InGaZnO₄ in a low-density amorphous state at 4.75 g/cm³, Zn atom (bonded to 4 O; 3.84 Å from the defect) at interstitial H (charge -1; as a hydroxyl; nearest metals Ga at 2.6 Å, In at 2.9 Å, In at 3.0 Å, Ga at 3.8 Å and Zn at 3.8 Å)
functional: r²SCAN
remark: not checked against measurements; a learned potential made the glass; metals trap two of the electrons, and in HSE06 such forms are almost never as stable as charge +1; without the cell's charged background, about 0.2 eV higher per unit of positive charge; with the core hole its sign may differ
initial-state contribution to the Zn 1s binding energy shift from the average over Zn atoms in the defect-free film: -0.24 eV
defect-induced initial-state shift in the Zn 1s binding energy of the same atom: -0.09 eV